{"formula": "tetragonal V2MgO4", "sg": "I41/amd", "xc": "r2SCAN", "remark": "not the ground state", "cell length a [angstrom]": 5.932, "lattice constant c [angstrom]": 8.394}
{"formula": "tetragonal FeMn2B2", "sg": "P4/mbm", "case": "S at the B position, 12.5% S doping", "xc": "r2SCAN", "cell length a [angstrom]": 5.562, "lattice constant c [angstrom]": 3.059, "mean separation between the doped site and its nearest neighbour (NN) [angstrom]": 1.986, "per-atom volume change ΔV/V_0 [%]": 5.972}